DFT results

At the hybrid DFT (HSE06) level, TaRhNi2 [P4/mmm] shows a theoretical electronic band gap of 0.00 eV. At the hybrid DFT (HSE06) level, the (101) surface of Sc5PtAu4 [P4/mmm] (9.9 Å slab) shows a theoretical electronic band gap of 0.00 eV. According to DFT (r2SCAN), the (001) surface of Mg2La2Sb2N [I4/mmm] (8.0 Å slab) has a theoretical electronic band gap of 0.00 eV. At the hybrid DFT (HSE06) level, BaAgGa3 [I4mm] shows a theoretical electronic band gap of 0.00 eV. At the hybrid DFT (HSE06) level, RaPo3 [P4/mbm] (remark: doubtful: the k-points may have missed a band edge, or a crossing of bands) shows a theoretical electronic band gap of 1.16 eV. At the hybrid DFT (HSE06) level, Ru2Ga [P21/m] shows a theoretical electronic band gap of 0.00 eV. According to WC, the (001) surface of BaHfSe3 [Cmcm] (10.4 Å film) has a theoretical electronic band gap of 1.18 eV. At the hybrid DFT (HSE06) level, NaCa2NTe [C2/m] shows a theoretical electronic band gap of 1.04 eV. At the hybrid DFT (HSE06) level, Ir3Ni7 [C2/m] shows a theoretical electronic band gap of 0.00 eV. At the HSE12 level, the (110) surface of BaCd2 [Imma] (8.8 Å film) shows a theoretical electronic band gap of 0.00 eV. At the HISS level, the (110) surface of Fe4Pt5Ni [P4/mmm] (7.6 Å slab) shows a theoretical electronic band gap of 0.00 eV. According to hybrid DFT (HSE06), the (110) surface of Co3Ga2Al [P4/mmm] (4.0 Å slab) has a theoretical electronic band gap of 0.00 eV.